Calculated properties

1. Mn3GaN (No. 221): r2SCAN, by a search for non-collinear orders net magnetic moment (non-collinear calculation) 0.00 μB per formula unit
2. VPt3 (P63/mmc): r2SCAN, by a search for non-collinear orders net magnetic moment (non-collinear calculation) 0.00 μB per formula unit
3. antiperovskite Mn3NiN (No. 221): r2SCAN, by a search for non-collinear orders net magnetic moment (non-collinear calculation) 0.00 μB per formula unit